Simulation summary

| Crystal | Space group | Theory | Density [g/cm^3] | Energy of cohesion [eV atom⁻¹] | DOS(EF) [per eV per atom] |
|---|---|---|---|---|---|
| Ti₄Mo₃Zn | P4mm | DFT-r2SCAN | 7.09 | 4.77 | 0.913 |